DFT results

6R-TaSe2 (R3m), P substituting for Se (site 1 of 4), 1 in 16 by r²SCAN+D3(BJ) => lattice constant a 3.465 Å, c-axis length 37.62 Å, average distance from the impurity site to the 3 nearest atoms 2.438 Å, ΔV/V (per-atom volumes) -0.645 %
orthorhombic ordered Hg$_{0.5}$Zn$_{0.5}$S (Pna2$_1$), (010) surface plane, 15.9 Å slab by HISS (remark: doubtful: it includes the strain energy of another functional's geometry) => γ$_{surf}$ 0.33 J/m2
orthorhombic HfTi$_2$SiO$_8$ (Imm2), neutral Ti monovacancy (site 2 of 2), 48-atom supercell by DD-r²SCANH (remark: doubtful: the cell's symmetry or starting geometry may have kept it from a lower structure) => largest atomic spin magnetic moment 0.580 μ_B
CaThI6 (R-3), neutral Ca interstitial, 32-atom cell by DFT (PBEsol) => net spin magnetisation per cell 2 μ_B, largest atomic spin magnetic moment 0.243 μ_B
Nb15In (Pm-3m), neutral Nb vacancy (site 4 of 4), 32-atom cell, In-rich by r2SCAN meta-GGA => E$_f$ 2.75 eV
Ge4Sn4SeSTe6 (I4mm) by r2SCAN meta-GGA (remark: doubtful: the cell and its end members may not have kept one structure) => mixing enthalpy with respect to P4mm Ge$_2$Sn$_2$STe$_3$ and P4mm Ge$_2$Sn$_2$SeTe$_3$ 0.429 meV/atom
elpasolite Rb$_2$NaNiF$_6$, (110) surface plane, 11.8 Å slab by HSE06 hybrid DFT (remark: doubtful: the result may owe much to the strain of another method's geometry) => conduction band minimum below the vacuum level 6.90 eV
rhombohedral BaSrPtZn (R3m), substitutional Ca on the Sr site, site fraction 1/7 by AM05 (remark: doubtful: it includes the strain energy of another functional's geometry) => energy of substitution 0.05 eV